Computed values

* monoclinic hafnia, Nb-Ca pair (Nb_Hf–Ca_Hf), charge -2, spin 1/2, about C1 symmetry, nucleus: Hf with 7 O at 2.06 to 2.26 Å, 3.44 Å from the atom with the most spin: hybrid DFT (HSE06) (remark: hardly checked against measurements for such a metal; the isotropic part lacks core polarization) smallest-magnitude principal value of the ¹⁷⁷Hf hyperfine tensor 7.58 MHz, intermediate-magnitude principal value of the ¹⁷⁷Hf hyperfine tensor 7.95 MHz, largest-magnitude principal value of the ¹⁷⁷Hf hyperfine tensor 8.24 MHz
* HfSiO4 in I41/amd, Cu on Hf's site, charge +1, spin 2, about C1 symmetry, nucleus: Hf with 8 O at 2.07 to 2.28 Å, 3.88 Å from the atom with the most spin: hybrid DFT (HSE06) (remark: hardly checked against measurements for such a metal; a lower, rearranged state exists; the isotropic part lacks core polarization) smallest-magnitude principal value of the ¹⁷⁷Hf hyperfine tensor -4.31 MHz, intermediate-magnitude principal value of the ¹⁷⁷Hf hyperfine tensor -4.59 MHz, largest-magnitude principal value of the ¹⁷⁷Hf hyperfine tensor -4.98 MHz